Simulation summary

Q: What does GGA-PBEsol give for a neutral N interstitial in Ti3Ag in P63/mmc (24-atom cell)?
A: The maximum host-atom displacement is 0.044 Å.

Q: What does r²SCAN give for a neutral interstitial Li atom in In₅Ga₂AlSb₈ in Amm2, No. 38 (cell size N_atoms = 32)?
A: The maximum host-atom displacement is 0.076 Å.

Task: estimate the GGA-PBE result for a neutral interstitial O atom in ordered InP₀.₄As₀.₆ in Imm2, No. 44 (cell size N_atoms = 30).
Answer: maximum host-atom displacement 0.590 Å

Task: estimate the GGA-PBEsol result for a neutral interstitial O atom in Y₃InN₄ in Cmmm, No. 65 (cell size N_atoms = 32).
Answer: maximum host-atom displacement 0.403 Å

Q: What does GGA-PBE give for a neutral H interstitial in Ge3Si7 in P1 (30-atom cell)?
A: The maximum host-atom displacement is 0.465 Å.

Task: estimate the GGA-PBEsol result for a neutral Bi self-interstitial in Mg₃SbBi in P3m1, No. 156 (biaxially strained by -0.8% in the (0001) plane, cell of 45 atoms).
Answer: maximum host-atom displacement 0.151 Å

Task: estimate the r²SCAN result for a neutral Re self-interstitial in MoRe₃S₄Te₄ in R3m, No. 160 (cell size N_atoms = 48).
Answer: maximum host-atom displacement 1.361 Å

Task: estimate the r²SCAN result for a neutral O monovacancy (site 1 of 6) in SnSiGeO₆ in P1, No. 1 (cell size N_atoms = 27).
Answer: maximum host-atom displacement 0.525 Å

Q: What does LDA give for neutral Ru on the Al site in Ru₃Cu₃Al₂ in R3̄m, No. 166 (cell size N_atoms = 32)?
A: The maximum host-atom displacement is 0.195 Å.

Q: What does GGA-PBEsol give for a neutral interstitial Li atom in AlN (cell size N_atoms = 36)?
A: The maximum host-atom displacement is 0.129 Å.

Task: estimate the GGA-PBEsol result for a neutral Ga self-interstitial in ordered Ga₀.₂Al₀.₈Sb in R3m, No. 160 (cell size N_atoms = 40).
Answer: maximum host-atom displacement 0.113 Å

Q: What does GGA-PBE give for a neutral Te self-interstitial in Na₂Te in Fm3̄m, No. 225 (cell size N_atoms = 24)?
A: The maximum host-atom displacement is 1.222 Å.

Task: estimate the rev-vdW-DF2 result for a neutral S interstitial in PtPdSe3S in P21 (24-atom cell).
Answer: maximum host-atom displacement 0.982 Å

Task: estimate the r²SCAN result for a neutral Li interstitial in Li3AsO4 in Pmn21 (32-atom cell).
Answer: maximum host-atom displacement 0.343 Å

Q: What does GGA-PBE give for a neutral interstitial H atom in Ru₂B₃ in P6₃/mmc, No. 194 (cell size N_atoms = 40)?
A: The maximum host-atom displacement is 0.044 Å.

Task: estimate the GGA-PBEsol result for a neutral Mg self-interstitial in orthorhombic MgSiN₂ in Pna2₁, No. 33 (cell size N_atoms = 32).
Answer: maximum host-atom displacement 1.523 Å

Task: estimate the GGA-PBE result for a neutral Ba interstitial in BaSrIn4As4 in P-3m1 (30-atom cell).
Answer: maximum host-atom displacement 0.438 Å

Task: estimate the GGA-PBEsol result for a neutral P self-interstitial in Mg₃P₂ in P3̄m1, No. 164 (cell size N_atoms = 30).
Answer: maximum host-atom displacement 1.827 Å

Task: estimate the PBE+D3(BJ) result for a neutral interstitial O atom in TiSn₃S₅Se₃ in P3m1, No. 156 (cell size N_atoms = 36).
Answer: maximum host-atom displacement 1.223 Å

Q: What does GGA-PBEsol give for a neutral O monovacancy (3-fold site) in M'-type YTaO₄ (cell size N_atoms = 24)?
A: The maximum host-atom displacement is 0.188 Å.

Task: estimate the GGA-PBE result for a neutral Bi self-interstitial in TlBiSe₂ in R3̄m, No. 166 (cell size N_atoms = 28).
Answer: maximum host-atom displacement 1.505 Å

Task: estimate the r²SCAN result for a neutral O monovacancy (site 2 of 2) in SiO₂ in P2₁3, No. 198 (cell size N_atoms = 24) (remark: doubtful).
Answer: maximum host-atom displacement 0.963 Å

Task: estimate the GGA-PBEsol result for a neutral Be interstitial in Be2YTaSi2 in P-3m1 (24-atom cell).
Answer: maximum host-atom displacement 0.493 Å

Task: estimate the GGA-PBEsol result for a neutral interstitial H atom in Pt₂Si₃ in P6₃/mmc, No. 194 (cell size N_atoms = 30).
Answer: maximum host-atom displacement 0.388 Å

Task: estimate the GGA-PBEsol result for a neutral Mg self-interstitial in MgCdZn₂O₄ in P3m1, No. 156 (cell size N_atoms = 32).
Answer: maximum host-atom displacement 1.285 Å

Task: estimate the GGA-PBE result for a neutral In self-interstitial in ordered In₀.₅Al₀.₅N in Pmn2₁, No. 31 (cell size N_atoms = 32).
Answer: maximum host-atom displacement 1.339 Å

Task: estimate the r²SCAN result for a neutral Ge interstitial in GeSi15 in Cm (48-atom cell).
Answer: maximum host-atom displacement 0.123 Å

Task: estimate the r²SCAN result for a neutral B interstitial in SrSi2 in P4132 (24-atom cell).
Answer: maximum host-atom displacement 0.723 Å

Q: What does GGA-PBEsol give for a neutral O self-interstitial in B3 ZnO (cell size N_atoms = 32)?
A: The maximum host-atom displacement is 0.709 Å.

Q: What does GGA-PBEsol give for a neutral interstitial N atom in CuO in P4₂/mmc, No. 131 (cell size N_atoms = 32)?
A: The maximum host-atom displacement is 1.018 Å.

Task: estimate the GGA-PBEsol result for a neutral interstitial B atom in HfGe₂ in Cmcm, No. 63 (cell size N_atoms = 30).
Answer: maximum host-atom displacement 0.313 Å

Task: estimate the GGA-PBEsol result for a neutral P self-interstitial in CuPt-ordered InP₀.₅As₀.₅ (cell size N_atoms = 28).
Answer: maximum host-atom displacement 0.845 Å